Computed values

crystal  space group  case  theory  result
TaCoSi  F-43m  -  HSE06  threshold energy for strong absorption (10 per micrometer) 2.438 eV; reflectance R at λ = 589 nm 44.26 %; optical constant n at 589 nm 4.974; extinction coefficient at 589 nm 0.006; optical constant n at 193 nm 2.284; extinction coefficient at 193 nm 2.726
CrRh9V2  P4/mmm, tetragonal  lattice fixed to that of V2CrCo9  HSE06  calculated energy band gap 0.0 eV